Computed values

When an In atom (with a share of the trapped electrons; neighbours O at 2.18, 2.23, 2.28 and 2.38 Å; nearest metal Zn at 2.57 Å; 1.72 Å from the defect) at an O vacancy holding one H (charge -1; as H on metal; the missing O was bonded to 3 In and 1 Zn; nearest metals In at 1.7 Å, Zn at 2.0 Å, In at 2.5 Å, In at 2.7 Å and In at 2.8 Å) in low-density a-InGaZnO4 model with ρ = 5.53 g·cm⁻³ is calculated with HSE06 on r2SCAN geometries (remark: such values missed their lab check, which had only other elements; a learned potential made the glass; it may ionize in a larger cell; metals trap two of the electrons, and in HSE06 such forms are almost never as stable as charge +1), the quadrupole coupling C_Q of ¹¹⁵In is -282 MHz and the field-gradient asymmetry η is 0.27.
When an In atom (bonded to 5 O; 2.54 Å from the defect) at an O vacancy (charge +2; the missing O was bonded to 3 In; nearest metals In at 2.1 Å, In at 2.5 Å, In at 3.3 Å, In at 3.4 Å and In at 3.5 Å) in am-In2O3 is calculated with r²SCAN (remark: such values missed their lab check, which had only other elements; a learned potential made the glass; includes a lasting rearrangement of the glass), the quadrupole coupling C_Q of ¹¹⁵In is 353 MHz and the field-gradient asymmetry η is 0.56.
When an In atom (bonded to 6 O at 2.13 to 2.41 Å) in amorphous In-Ga-Zn oxide (In:Ga:Zn = 4:1:1) (defect-free, quenched sample 1) is calculated with r2SCAN with semicore states (remark: such values missed their lab check, which had only other elements; a learned potential made the glass; the sign means little, as η is near 1), the quadrupole coupling C_Q of ¹¹⁵In is 161 MHz.
We ran r²SCAN on an In atom (bonded to 5 O; 3.99 Å from the defect) at interstitial H (charge -1; as a hydroxyl; nearest metals Ga at 2.3 Å, In at 2.5 Å, In at 2.8 Å, In at 3.1 Å and In at 3.4 Å) in amorphous In-Ga oxide (In:Ga = 1:1) (remark: such values missed their lab check, which had only other elements; a learned potential made the glass; metals trap two of the electrons, and in HSE06 such forms are almost never as stable as charge +1; includes a lasting rearrangement of the glass) and found that its quadrupole coupling C_Q of ¹¹⁵In is 176 MHz and its field-gradient asymmetry η is 0.77.